Formula & Functional & Remark & Result \\
\hline
LiPd(10$\bar{1}$0)/NaHF$_{2}$(01$\bar{1}$2) & r2SCAN+rVV10 & this method failed a lab check: work of separation & work per unit area to separate the interface into two free surfaces 0.497 J/m2 \\
Cr$_{3}$C$_{2}$(001)/Zr$_{5}$Al$_{3}$C(10$\bar{1}$0) & r2SCAN+rVV10 & - & work per unit area to separate the interface into two free surfaces 3.88 J/m2; d$_{min}$ (film–substrate) 2.11 angstrom; Φ(Cr$_{3}$C$_{2}$) − Φ(Zr$_{5}$Al$_{3}$C) 0.0342 eV \\
Si(110)/Dy$_{2}$O$_{3}$(110) & r2SCAN+rVV10 & - & work per unit area to separate the interface into two free surfaces 2.01 J/m2; d$_{min}$ (film–substrate) 1.69 angstrom; potential step due to the interface dipole 2.69 eV \\
Fm-3m Ni(100) on R3c LiNbO3(11-20) & r2SCAN+rVV10 & this method failed a lab check: work of separation & work per unit area to separate the interface into two free surfaces 1.88 J/m2 \\
Zr(0001)/Li$_{2}$Se(111) & r2SCAN+rVV10 & this method failed a lab check: work of separation & work per unit area to separate the interface into two free surfaces 0.781 J/m2 \\
RuO$_{2}$(101)/Ru(10$\bar{1}$0), lattice match 2 & r2SCAN+rVV10 & - & work per unit area to separate the interface into two free surfaces 3.47 J/m2; d$_{min}$ (film–substrate) 2.09 angstrom; Φ(RuO$_{2}$) − Φ(Ru) 0.598 eV \\
ZrSi$_{2}$(010)/BaF$_{2}$(111) & r2SCAN+rVV10 & this method failed a lab check: work of separation & work per unit area to separate the interface into two free surfaces 0.970 J/m2 \\
hexagonal Co(0001)/Mg$_{3}$Sb$_{2}$(10$\bar{1}$1) & r2SCAN+rVV10 & this method failed a lab check: work of separation & work per unit area to separate the interface into two free surfaces 1.62 J/m2 \\
I4/mcm W5Si3(100) on P63/mmc BaAgSb(10-10) & r2SCAN+rVV10 & this method failed a lab check: work of separation & work per unit area to separate the interface into two free surfaces 1.43 J/m2 \\
Pt$_{2}$Si(112)/CrO$_{2}$(110) & r2SCAN+rVV10 & - & work per unit area to separate the interface into two free surfaces 1.92 J/m2; d$_{min}$ (film–substrate) 1.67 angstrom; Φ(Pt$_{2}$Si) − Φ(CrO$_{2}$) -0.655 eV \\
TaB$_{2}$(10$\bar{1}$1)/Cu(110) & r2SCAN+rVV10 & - & work per unit area to separate the interface into two free surfaces 2.92 J/m2; d$_{min}$ (film–substrate) 1.96 angstrom; Φ(TaB$_{2}$) − Φ(Cu) -0.0177 eV \\
Ta(111)/Sb$_{2}$TeSe$_{2}$(0001) & r2SCAN+rVV10 & this method failed a lab check: work of separation & work per unit area to separate the interface into two free surfaces 2.67 J/m2 \\
BaMg$_{2}$As$_{2}$(0001)/CaF$_{2}$(110), lattice match 3 & r2SCAN+rVV10 & - & work per unit area to separate the interface into two free surfaces 1.02 J/m2; d$_{min}$ (film–substrate) 2.02 angstrom; potential step due to the interface dipole 1.61 eV \\
Si(100) (Fd-3m) with a K2PtCl4(111) (P4/mmm) overlayer & r2SCAN+rVV10 & - & work per unit area to separate the interface into two free surfaces 0.640 J/m2; d$_{min}$ (film–substrate) 2.16 angstrom; potential step due to the interface dipole -1.04 eV \\
Sr$_{3}$P$_{4}$(110)/AlInN$_{2}$(100) [wurtzite (11-20)] & r2SCAN+rVV10 & - & work per unit area to separate the interface into two free surfaces 1.49 J/m2; d$_{min}$ (film–substrate) 1.76 angstrom; potential step due to the interface dipole -1.01 eV \\
Pm-3m LuPd(100) on Im-3m Ra(100), fit 3 & r2SCAN+rVV10 & - & work per unit area to separate the interface into two free surfaces 1.53 J/m2; d$_{min}$ (film–substrate) 2.98 angstrom; Φ(LuPd) − Φ(Ra) 2.20 eV \\
R-3m CdCN2(01-12) on Pnnm RuP2(010) & r2SCAN+rVV10 & - & work per unit area to separate the interface into two free surfaces 1.15 J/m2; d$_{min}$ (film–substrate) 2.38 angstrom; potential step due to the interface dipole -0.872 eV \\
AlP(110)/RbSmO$_{2}$(10$\bar{1}$4) & r2SCAN+rVV10 & - & work per unit area to separate the interface into two free surfaces 0.990 J/m2; d$_{min}$ (film–substrate) 1.78 angstrom; potential step due to the interface dipole 3.35 eV \\
Pm-3n V3Sn(110) on Fm-3m Au(110), fit 2 & r2SCAN+rVV10 & - & work per unit area to separate the interface into two free surfaces 4.61 J/m2; d$_{min}$ (film–substrate) 2.56 angstrom; Φ(V$_{3}$Sn) − Φ(Au) -1.10 eV \\
Cu$_{2}$CdSiTe$_{4}$(110)/RbHoS$_{2}$(10$\bar{1}$4) & r2SCAN+rVV10 & - & work per unit area to separate the interface into two free surfaces 0.405 J/m2; d$_{min}$ (film–substrate) 2.19 angstrom; potential step due to the interface dipole 0.644 eV \\
Pt(111)/Ag$_{3}$PS$_{4}$(010) & r2SCAN+rVV10 & this method failed a lab check: work of separation & work per unit area to separate the interface into two free surfaces 1.67 J/m2 \\
Fm-3m Al(111) on P63/mmc BaAgSb(0001) & r2SCAN+rVV10 & this method failed a lab check: work of separation & work per unit area to separate the interface into two free surfaces 0.604 J/m2 \\
NiSi(001)/CdAs$_{2}$O$_{6}$(10$\bar{1}$0) & r2SCAN+rVV10 & this method failed a lab check: work of separation & work per unit area to separate the interface into two free surfaces 2.81 J/m2 \\
SrBi$_{2}$Ta$_{2}$O$_{9}$(100)/Ag$_{2}$ZnSnS$_{4}$(001) & r2SCAN+rVV10 & - & work per unit area to separate the interface into two free surfaces 0.506 J/m2; d$_{min}$ (film–substrate) 2.49 angstrom; potential step due to the interface dipole 0.281 eV \\
Mg(10$\bar{1}$1)/Co$_{2}$MnSn(110), lattice match 2 & r2SCAN+rVV10 & - & work per unit area to separate the interface into two free surfaces 2.07 J/m2; d$_{min}$ (film–substrate) 2.51 angstrom; Φ(Mg) − Φ(Co$_{2}$MnSn) -0.679 eV \\
ZrSi$_{2}$(021)/TiN(100) & r2SCAN+rVV10 & - & work per unit area to separate the interface into two free surfaces 1.45 J/m2; d$_{min}$ (film–substrate) 1.87 angstrom; Φ(ZrSi$_{2}$) − Φ(TiN) 2.05 eV \\
VN(100)/Mo$_{2}$N(001) & r2SCAN+rVV10 & - & work per unit area to separate the interface into two free surfaces 4.27 J/m2; d$_{min}$ (film–substrate) 2.02 angstrom; Φ(VN) − Φ(Mo$_{2}$N) -0.120 eV \\
Pd$_{20}$Te$_{7}$(01$\bar{1}$2)/HgCdTe$_{2}$(100) [zincblende (110)] & r2SCAN+rVV10 & this method failed a lab check: work of separation & work per unit area to separate the interface into two free surfaces 1.22 J/m2 \\
Fd-3m MgSc2S4(110) on F-43m GaSb(110) & r2SCAN+rVV10 & - & work per unit area to separate the interface into two free surfaces 0.678 J/m2; d$_{min}$ (film–substrate) 2.33 angstrom; potential step due to the interface dipole -0.790 eV \\
Ba$_{2}$NF(10$\bar{1}$4)/SnO$_{2}$(100) & r2SCAN+rVV10 & - & work per unit area to separate the interface into two free surfaces 1.03 J/m2; d$_{min}$ (film–substrate) 2.69 angstrom; potential step due to the interface dipole -3.38 eV \\
P63/mmc Nd(0001) on Im-3m W(110) & r2SCAN+rVV10 & - & work per unit area to separate the interface into two free surfaces 3.27 J/m2; d$_{min}$ (film–substrate) 2.91 angstrom; Φ(Nd) − Φ(W) -1.60 eV \\
I4/mmm In(001) on P63/mmc Tc(0001), fit 2 & r2SCAN+rVV10 & - & work per unit area to separate the interface into two free surfaces 2.64 J/m2; d$_{min}$ (film–substrate) 2.78 angstrom; Φ(In) − Φ(Tc) -0.659 eV \\